gallium aluminum phosphide (GaAl$_3$P$_4$) (space group P$\bar{4}$3m), aluminum-site strontium, an ordered alloy | HSE06 | d$_{NN}$(Sr–P) at q = +1 2.82 Å | Sr off-site displacement, q = +1 0.49 Å | d$_{NN}$(Sr–P) at q = 0 2.78 Å | Sr off-site displacement, q = 0 0.41 Å